| Crystal | System | Theory | Shortest bond from adsorbate Ti to surface O [Å] |
|---|---|---|---|
| Ti(NMe2)4 adsorbed on Ru(0001), with a quarter layer of O in hcp hollows (2×2) | 0.99 intact molecules per nm² | vdW-DF2 | 2.02 |